First-principles data

At the r2SCAN level, Hf2TiRu in P4/mmm shows a ΔE_f of -0.38 eV atom⁻¹. At the r2SCAN level, La6Ag5Al in Cmmm shows a ΔE_f of -0.28 eV atom⁻¹. According to r2SCAN, Ta2Nb3O12 in Pbcn has a ΔE_f of -2.86 eV atom⁻¹. According to r2SCAN, La3Cu4Zn4 in Immm has a ΔE_f of -0.26 eV atom⁻¹. At the r²SCAN+rVV10 level, C15H21N2P in P-1 shows a ΔE_f of -0.10 eV atom⁻¹. According to r2SCAN, LaPd6Au5 in Immm has a ΔE_f of -0.35 eV atom⁻¹. At the r²SCAN+U+rVV10 level, CsMgMoCl6 in P312 shows a ΔE_f of -1.83 eV atom⁻¹. At the r2SCAN level, ScRu2P2 in I4/mmm shows a ΔE_f of -1.04 eV atom⁻¹. At the r2SCAN level, BaSr2PbO5 in Immm shows a ΔE_f of -2.36 eV atom⁻¹. At the r2SCAN level, AgBi2TeO8 in C2/m shows a ΔE_f of -0.87 eV atom⁻¹. At the r²SCAN+rVV10 level, Cd(NH3)2Br2 in C2/m shows a ΔE_f of -0.63 eV atom⁻¹. In experiments on Cd(NH3)2Br2 (phase not stated), the formation enthalpy is -131.5 kcal/mol, or -0.5184 eV/atom (298 K). According to r²SCAN+U, Sr2Fe(CO3)F5 in P21/c has a ΔE_f of -3.04 eV atom⁻¹. At the r2SCAN level, Bi2(O2)F6 in P21/c shows a ΔE_f of -2.00 eV atom⁻¹. According to r2SCAN, Ti4NbC3N2 in R-3m has a ΔE_f of -1.32 eV atom⁻¹. At the r2SCAN level, Ag2Bi in Fd-3m shows a ΔE_f of 0.10 eV atom⁻¹. According to r2SCAN, La2Pd4AgSn3 in P-4m2 has a ΔE_f of -0.77 eV atom⁻¹. According to r2SCAN, Tl2Pu3TeO12 in C2 has a ΔE_f of -2.11 eV atom⁻¹. According to r2SCAN, ZnGa5Sn in P4/mmm has a ΔE_f of 0.14 eV atom⁻¹. According to r²SCAN+rVV10, KTl2AsI6 in R3 has a ΔE_f of -0.64 eV atom⁻¹. According to r2SCAN, Ba3Ag2Sn7 in Cmmm has a ΔE_f of -0.45 eV atom⁻¹. According to r2SCAN, Na5Cm4Si4O16F in I-4 has a ΔE_f of -3.08 eV atom⁻¹. According to r2SCAN, SrSbS3 in Pnma has a ΔE_f of -1.12 eV atom⁻¹. At the r2SCAN level, CaLaRh4Ge4 in P4/mmm shows a ΔE_f of -0.91 eV atom⁻¹. According to r2SCAN, MgScTiS4 in Imma has a ΔE_f of -1.81 eV atom⁻¹. At the r²SCAN+rVV10 level, Rh2Te2IBr in Cm shows a ΔE_f of -0.47 eV atom⁻¹. According to r²SCAN+rVV10, Bi2SeCl in R-3m has a ΔE_f of -0.57 eV atom⁻¹. According to r²SCAN+rVV10, CsMnZrS3 in Cmcm has a ΔE_f of -1.59 eV atom⁻¹. At the r²SCAN+rVV10 level, K3AcNp2Te6 in C2/m shows a ΔE_f of -1.54 eV atom⁻¹. At the r2SCAN level, Si in Imma shows a ΔE_f of 0.08 eV atom⁻¹. According to r2SCAN, InZrTaO6 in P-31c has a ΔE_f of -2.90 eV atom⁻¹. At the r²SCAN+U level, Cs3Mg2PuBr9 in P-3m1 shows a ΔE_f of -1.90 eV atom⁻¹. At the r2SCAN level, NbIr in P21/m shows a ΔE_f of -0.59 eV atom⁻¹.